First-principles data

Within r²SCAN+U, As₃Mn₂Na₂O₁₁ in P1 is found to have an atomic volume of 14.2 Å³ per atom.
LaLuO3 in Pnma was studied in HSE06 hybrid DFT, where its calculated lowest direct bandgap equals 6.36 eV. Experiment gives it an optical gap of 5.6 eV (perovskite).
Ag₃AsS₄ in Pmn2₁ was studied in DFT (PBE), where its ρ_calc equals 4.71 g/cm^3, its energy above the lowest-energy combination of other phases equals 7 meV/atom and its E_coh equals 2.94 eV per atom.
BaCdZn in Pnma was studied in r2SCAN meta-GGA, where its total magnetic moment per atom equals 0.00 μB per atom.
Within DFT (PBE), C₃TaZr₂ in C2/m is found to have a total magnetic moment per atom of 0.00 μB per atom.
Within HSEsol, Cs₂F₆NaTl in Fm3̄m is found to have an atomic volume of 17.8 Å³ per atom.
Cu₅NaS₃ in P6₃22 was studied in r²SCAN+rVV10, where its total magnetic moment per atom equals 0.00 μB per atom.
Within r²SCAN+U, SrMn4O5 in C2/c is found to have a maximum atomic magnetic moment μ_max of 3.98 Bohr magnetons, a magnetisation μ0M of 0.00 T and an energetic preference for ferromagnetism over the lowest-lying alternative ordering of -105 meV per magnetic atom.